Simulation summary

bare W(110), surface W atom (bonded to 10 W, and to 2 C and Ru of the adsorbate; 0.1 Å below the adsorbate-free surface's top heavy atom) beside reacted tricarbonyl(1,3-cyclohexadiene)ruthenium (split into C8H8O2Ru (on W) and CO (on W)), coverage 0.88 per nm² by r²SCAN ΔSCF on r²SCAN+rVV10 geometries (remark: its lab check passed, but had no case like this; other products may be lower) -> binding energy Eb of the tungsten 4f7/2 level with respect to the Fermi energy after calibration to one experimental line 31.16 eV, W 4f7/2 BE shift from the substrate signal -0.23 eV, initial-state part of BE(W 4f7/2) − BE(substrate W 4f7/2) -0.19 eV, final-state (screening) contribution to the W 4f7/2 binding energy shift from the substrate line -0.04 eV